Calculated properties

the gas-phase dissociative electron attachment e⁻ + n-C6H14 → CH3CHCH2CH2CH2CH3⁻ + H (parent molecule: hexane) was studied in B2GP-PLYP-D3(BJ)//ωB97X-D3(BJ) (remark: not checked against measurements), where its 0 K thermochemical limit for the reaction equals 4.28 eV.
Sc3TlB (space group Pm-3m, no. 221) (r2SCAN structure) was studied in HSE06, where its ρ₀λ product (constant mean free path approximation) equals 18.9 ×10⁻¹⁶ Ω m².
Within transition-state theory on ωB97M-V//r²SCAN+rVV10, the ligand transfer F* + TiCl4 → Cl* + TiFCl3, which hands Cl to a top Hf atom (originally bonded to 5 F and 1 O) on amorphous HfO2 with 6.7 F per nm² (1.19 nm² cell) (remark: r2SCAN+rVV10 missed its lab check on barriers; a higher saddle may lie on the way; a lower path may exist; much of the barrier may be the way back from a partly reacted state; one patch of a glass that a learned potential made; the barrier may be largely the molecule's release from another site; the products lie above the transition state; the surface is metastable, as it has a lower form) is found to have a base-10 logarithm of the forward rate per unoccupied site in s⁻¹, from the gas at 1 Torr, 250 °C of 4.3 and a base-10 logarithm of the forward rate per unoccupied site in s⁻¹, from the gas at 1 Torr, 350 °C of 3.8.
cyclo[CH(O)CHCH2CHCHCH]* + O* → cyclo[CCH(O)CHCH2CHCH]* + OH* on Ir(211) was studied in harmonic transition-state theory on RPBE//rev-vdW-DF2, where its common logarithm of the rate constant of the forward reaction in s⁻¹ per site, at 200 °C and unit coverages equals -1.9, its common logarithm of the rate constant of the forward reaction in s⁻¹ per site, at 300 °C and unit coverages equals 0.8, its common logarithm of the rate constant of the forward reaction in s⁻¹ per site, at 400 °C and unit coverages equals 2.6 and its lg(k_rev/s⁻¹) at 300 °C, site-normalised, unit coverages equals 8.0.
the HF-induced splitting of the Si–N bond in a water-solvated silicon nitride cluster (Si(NHSiH3)(NH2)2-NHSiH3) (3 further explicit waters, etchant at 1 mol/L, associative path) was studied in r²SCAN-D4/SMD//B3LYP-D4 (remark: this method missed its lab check; in ωB97M-V/SMD it lies below a neighboring minimum, so is no barrier from that side), where its Gibbs energy ΔG at 25 °C of transition state 2 (2 hydrogen transfers) referenced to infinitely separated reactants equals 0.4 kJ/mol, its Gibbs free energy of TS3 (H transfer) relative to the separated reactants at 25 °C equals 6.1 kJ/mol and its ΔG(isolated reactants → Si–N cleavage TS4) at 25 °C equals -9.6 kJ/mol.
the reaction RuCp(CO)* → Ru(CO)* + (Cp)* on Ru(10-11) was studied in rev-vdW-DF2 (remark: this method missed its lab check; DFT didn't follow the whole path), where its ETS − EIS, with the adsorbed reactant as initial state equals 1.09 eV.
Within rev-vdW-DF2//r²SCAN+rVV10, the reaction [C4H9S]* + Hf(NMe2)4 → NMe2* + [C4H9S]Hf(NMe2)3 (Hf(NMe2)4 = tetrakis(dimethylamido)hafnium) at a full inhibitor layer of butanethiol (bound by BuSH + OH* → C4H9S* + H2O; 5.2 per nm²) on a-InGaZnO4 with a surface OH coverage of 6.9 per nm² (1.16 nm² cell) (remark: not checked against measurements; one patch of a glass that a learned potential made; the slab has a lower form) is found to have an energy of the adsorbed products relative to the separated reactants of 0.34 eV.
one B atom filling a single Al vacancy 4.3 Å beneath the Al/Rh-terminated (110) facet of RhAl was studied in rev-vdW-DF2 (remark: this method missed its lab check on pure metals), where its energy change on replacing one aluminum atom with boron drawn from gaseous BH3 less 3/2 H2, the removed atom going to solid aluminum equals 1.73 eV.